Computed values

With PBEsol, we obtain for a neutral Cu-on-Au antisite defect (CuAu) (site 2 of 7) in Au14CuGe (Amm2) (supercell of 32 atoms) a density of states within about 0.4 eV of the Fermi level of 0.326 states/eV per atom.
With TPSS, we obtain for Sb substituting for Ta in C40 TaSi2 (P6422) (16.7% Sb) a density of states within about 0.4 eV of the Fermi level of 0.269 states/eV per atom.
With SCAN, we obtain for the neutral N interstitial (N_i) in ScHf3Al8 (P3m1) (supercell of 36 atoms) a density of states within about 0.4 eV of the Fermi level of 0.356 states/eV per atom.
With optB88-vdW, we obtain for 6R-tantalum diselenide a density of states within about 0.4 eV of the Fermi level of 0.559 states/eV per atom.
With HSE06, we obtain for a neutral Y vacancy (VY) (16-fold site) in YAgAl2 (C2/m) (supercell of 36 atoms) a density of states within about 0.4 eV of the Fermi level of 0.404 states/eV per atom.
With BEEF-vdW, we obtain for TaMoW2B2 (Cmmm) a density of states within about 0.4 eV of the Fermi level of 0.438 states/eV per atom.
With HSE12+SOC, we obtain for YPtAg (P21/m) a density of states within about 0.4 eV of the Fermi level of 0.358 states/eV per atom.
With rev-vdW-DF2, we obtain for a neutral Si-on-Ga antisite in BaCaGa2Si2 (P63/mmc) (36-atom cell) a density of states within about 0.4 eV of the Fermi level of 0.373 states/eV per atom.